RPBE//rev-vdW-DF2 gives the elementary step SiH3N(C(CH3)(NCH3))(CH3)* → SiH3* + Me-amd* on the (111) surface of copper (Me-amd: N,N'-dimethylacetamidinate) (remark: it probably has a faster way to split; the reactant is unbound in this method, so this means little) an activation barrier relative to the adsorbed reactant of 0.49 eV.

optB88-vdW//rev-vdW-DF2 gives the reaction CN* → C* + N* on N/Ti-terminated TiN(100) (remark: the same calculation in rev-vdW-DF2 missed its lab check; a much lower path may exist) an activation barrier relative to the adsorbed reactant of 3.56 eV.